[r2SCAN+rVV10] orthorhombic Sb3AsS6 (No. 26): elastic shear modulus = 17 GPa, E-modulus = 41 GPa
[HSE06] tetragonal Bi2Sr3O6 (No. 139): calculated lowest direct bandgap = 1.56 eV